Simulation summary

Within HSE06 hybrid DFT, an O vacancy near the interface of GeO2 on Ge(001) (2.5 Å into the amorphous GeO2 from interface 2, at a site bonded to 2 Ge) (remark: one site in one model; this method missed its lab check) is found to have an isotropic part of the 73Ge hyperfine tensor at the atom with the largest spin, charge state -1 of -579.1 MHz.